## VGeO4(100) slab (Cmmm), 9.5 Å film
DFT-PBEsol results
total magnetic moment per atom: 0.13 μB per atom

## Al2MnCu(110) slab (P4/mmm), 4.0 Å film
DFT-r2SCAN results
total magnetic moment per atom: 0.89 μB per atom

## RhCo (R-3m)
DFT-r2SCAN results
total magnetic moment per atom: 1.39 μB per atom

## VSnSe4 (P2/m), 2D sheet, 2 layers
PBE+D3(BJ) results
remark: doubtful
total magnetic moment per atom: 0.15 μB per atom